First-principles data

Sc3Mn2Ga6 (Pnma), (011) surface by DFT-r2SCAN (remark: on the Sc side of (011), N next to Sc, H to Ga and Sc) → r²SCAN barrier height ΔE‡ for dissociating adsorbed NH3 0.80 eV, r2SCAN final-state (FS) energy of NH3 split into neighbouring adsorbates -2.18 eV, r²SCAN transition state energy for dissociative chemisorption of NH3 -0.442 eV
ScAsTe (P4/nmm) by r2SCANh → theoretical band-gap energy 0.00 eV
AcMgIn2 (Pnma) by DFT-r2SCAN → V/N 30.0 A^3/atom
BaIn (Pm-3m), (321) surface by DFT-r2SCAN → specific surface energy 0.53 J m-2
ScHfAlSi2 (010) (Imm2) by DFT-r2SCAN → specific surface energy 1.57 J m-2
SrPd2Bi2 (P21/m) by DFT-HSE06 → theoretical band-gap energy 0.00 eV; vs expt.: SrPd2Bi2 (CaBe2Ge2 type, P4/nmm): band gap = 0 eV (a metal, no gap)
Zr3Pt3Sb4 (I-43d), tin replacing antimony (SnSb) by the study of a defect (r2SCAN, along one configuration coordinate) → Huang–Rhys parameter S of the defect center 6.5, acceptor emission bandwidth at RT 0.19 eV
monoclinic zinc diphosphide, carriers: electrons by DFT-HSE06 → smallest principal electron effective mass (HSE06) 0.17 mₑ, largest principal electron effective mass (HSE06) 1.19 mₑ, n-type DOS effective mass m_d* at the HSE06 level 0.48 mₑ, assured HSE06 electron DOS effective mass 0.48 mₑ, n-type Fermi surface complexity factor N_v*K* from HSE06 1.4, assured electron Fermi-surface complexity factor N_v*K* at the HSE06 level 1.4
Mg2TeSe (R3m) by G0W0 with spin-orbit coupling → theoretical band-gap energy 3.28 eV
MnZrO3 (R3c), neutral vacant oxygen site (VO), O-rich chemical potentials by r2SCAN+U → E_f 6.58 eV
WTc2P12 (C2/c) by DFT-HSE06 → theoretical band-gap energy 0.36 eV
KCaAs (P4/nmm) by r2SCAN+rVV10 → formation energy per atom -1.04 eV atom⁻¹
K2CdO2 (Pbcn) by DFT-r2SCAN → net magnetization 0.00 μB/atom
AgGeSiP3 (Cc) by DFT-r2SCAN → formation energy per atom -0.08 eV atom⁻¹
Cs2LiVO4 (010) (Cmc21) by HSE06, as a correction to r2SCAN+rVV10 → ionization potential from the HSE06 hybrid functional 4.99 eV, HSE06 electron affinity of the most stable surface -0.65 eV
Ca6Sn2O (Fm-3m) by DFT-r2SCAN → modulus of rigidity 39 GPa, Young's modulus 91 GPa